Simulation summary

We ran PET-OMAD-S (machine-learned potential) on Sn2Pb2S3Te (space group P-1) (remark: without LO-TO splitting) and found that its ω_max(Γ) is 193 cm-1.
When CaMgSbI (space group R-3m) is calculated with rVV10 (remark: without LO-TO splitting), the ω_max(Γ) is 248 cm-1.
When Ba2CaF6 (space group Immm) is calculated with DFT (PBEsol) (remark: without LO-TO splitting), the ω_max(Γ) is 331 cm-1.
We ran PET-OMat-S (machine-learned potential) on Ta2V2CN3 (space group P3m1) (remark: without LO-TO splitting) and found that its ω_max(Γ) is 603 cm-1.
We ran PET-OMAD-S (machine-learned potential) on MoWLa2C3 (space group Cm) (remark: without LO-TO splitting) and found that its ω_max(Γ) is 698 cm-1.
We ran DFT-LDA on FePdTe2 (space group P-3m1) (remark: doubtful; without LO-TO splitting) and found that its ω_max(Γ) is 175 cm-1.
When LaYAgCu (space group F-43m) is calculated with DFT (PBEsol) (remark: without LO-TO splitting), the ω_max(Γ) is 128 cm-1.
When TaAgSrS4 (space group P21/m) is calculated with DFT (PBEsol) (remark: without LO-TO splitting), the ω_max(Γ) is 438 cm-1.